Simulation summary

When B2AsN [P-4m2, No. 115] is calculated with GFN1-xTB (tight binding), the hole effective mass (harmonic mean over directions) is 0.344 mₑ and the formation energy referenced to the F-43m phases of BN and BAs is 631.8 meV/atom.
We ran PET-MAD-S 1.6 (machine-learned potential) on NbSiC [P4/nmm, No. 129] and found that its E_f is -0.16 eV per atom.
When LiGa2Sn [Fm-3m] is calculated with PET-OMat-S (machine-learned potential), the E_f is -0.09 eV per atom.
When wurtzite indium mononitride [P6_3mc, No. 186] (biaxially strained by +4.5% in the (0001) plane) is calculated with TPSS, the energy relative to the unstrained structure is 40.59 meV/atom and the average of the two in-plane principal stresses (tension taken as positive) is 8.804 GPa.